Simulation summary

Gold replacing titanium in rutile titania (P42/mnm) (charge +1, atom: Au with 6 O at 1.98 to 2.00 Å, part of the defect) was studied in r²SCAN ΔSCF (remark: such values missed their lab check, which had only other elements; the frozen core may make Au's shifts too large), where its Au 4f initial-state CLS vs. Au_Ti (q = -3) equals 5.88 eV.